First-principles data

When VPbO2 (space group R-3m) (+3% uniaxial strain along [1-100]) is calculated with DFT-PBEsol, the magnetic moment is 0.44 μB/atom.

We ran SOGGA11 on ErPtBi (space group F-43m) and found that its magnetic moment is 0.92 μB/atom.

We ran hybrid DFT (HSE06) on Pb2Fe2OS2F2 (space group I4/mmm) ((001) plane strained biaxially by -1%) and found that its magnetic moment is 0.89 μB/atom.

When CdGdNiGe2 (space group F222) is calculated with hybrid DFT (HSE06), the magnetic moment is 1.41 μB/atom.